First-principles data

Crystal; Space group; System; Theory; Remark; Result
adsorbate-free Ru(0001); -; "band of the skeletal bend at N bonded to two C and two Ru (mixed with the antisymmetric Ru-N stretch of N bonded to two C and two Ru; the 2nd highest in wavenumber of 3 such; one mode per cell) at the reacting site before the step NMe2* → MeN=CH2* + H* (earlier: NMe2 is adsorbed alone), simulation cell of 1.0 nm²"; rev-vdW-DF2; not checked against measurements; IR intensity per cell with the field normal to the surface 0.0 km/mol
Si2N2O (disilicon dinitride oxide); -; recoiling N atom, sinoite lattice with c < b < a, 3-fold Si-coordinated site, cell size 200 atoms, temperature 0 K, knock-on direction ca. 3° from antiparallel to a site-to-neighbour bond, 60° off the vector to a bonded neighbour, 14° off the c axis, N atom 2.5 Å ahead with a lateral offset of 1.1 Å, one simulation with 15.7 eV transferred to the struck atom; r2SCAN molecular dynamics; -; "potential energy relative to the perfect crystal at 2.29 fs 1.57 eV; potential energy relative to the perfect crystal at 3.83 fs 3.38 eV; potential energy relative to the perfect crystal at 5.42 fs 5.15 eV; potential energy relative to the perfect crystal at 8.02 fs 7.35 eV; potential energy relative to the perfect crystal at 12.06 fs 9.89 eV; potential energy relative to the perfect crystal at 17.18 fs 11.49 eV"
bilayer of a-Al2O3 on top of a-In3GaZn2O8; -; "O atom (bonded to 3 Al at 1.76 to 1.91 Å; 2.7 Å from the defect's centre; 4.2 Å into the amorphous Al2O3 from the interface) at an O vacancy with added F (charge +1; 1.8 Å into the amorphous Al2O3 from the interface) in a stack"; HSE06 ΔSCF; "atoms' shifts narrowly missed their lab check; one small model of the interface; includes a wider rearrangement of the stack"; O 1s binding energy shift relative to the average inside the defect-free amorphous Al2O3 0.68 eV
WSe2 (tungsten(IV) selenide); -; recoiling Se atom, 2H, 3-fold W-coordinated PKA, 150 atoms, T = 0 K, r2SCAN+rVV10 lattice constants, PKA direction [0.7 0.3 -1 0.48] at 31° to a bond, impact parameter 0.9 Å on the Se atom 4.6 Å ahead; r2SCAN molecular dynamics; not checked against measurements; "TDE for any surviving defect 64.5 eV; threshold displacement energy for Frenkel pair formation (not necessarily involving the struck atom) 64.5 eV"
TiN (titanium(III) nitride); Fm-3m, #225; ordered alloy with Sc on 1 of 8 Ti sites, neutral Ti7ScN8 cell of symmetry Fm-3m; DFT-r2SCAN; good to about 1 Å³; volume difference from the pure host crystal per scandium atom 3.1 Å³
hydroxylated bixbyite In2O3(111), with 3.4 bridging OH per nm²; -; reaction O-H* + SiH2Cl2 → O-SiH2Cl* + HCl (first ligand exchange), 1.78 nm² cell; r2SCAN+rVV10; "this method missed its lab check on barriers; a higher saddle may lie on the way; the saddle covers only part of the step"; "activation energy E_a measured from the adsorbed state 0.96 eV; transition state energy E_TS referenced to the non-interacting reactants -0.72 eV"
InAlP2 (P-4m2) with Cd on 6.25% of the In sites (6.8×10²⁰ cm⁻³); -; ordered alloy, periodic array of neutral dopants, at the undoped r2SCAN lattice, no spin-orbit coupling; TASK on r2SCAN geometries; the same calculation in HSE06 missed its lab check; "hole Drude effective mass 0.677 m_e; bare plasma frequency ω_p 1.18 eV"
cubic boron nitride; -; diffusion of boron-site hafnium via boron vacancies, path: the lowest for long-range travel, charge -2; DFT-PBEsol; not checked against measurements; "diffusion barrier 4.83 eV; activation volume for migration (positive when the barrier increases with pressure) 1.0 Å³; dE_m/dε for in-plane biaxial strain, (001) plane (ε > 0 in tension, min. over orientations) -148 meV/%; biaxial strain sensitivity of the activation energy for migration, (001) plane, tension positive, signed maximum over orientations 177 meV/%; lower limit over orientations of the slope of hopping barrier versus tensile strain, uniaxial loading along [110] -231 meV/%; maximum strain derivative of the migration barrier over orientations, uniaxial stress along [110] (tensile strain positive) 214 meV/%"